4H-SiC, started as P63mc (form 2)
functional: GFN1-xTB (tight binding)
energy relative to the R3m structure: 2.33 meV/atom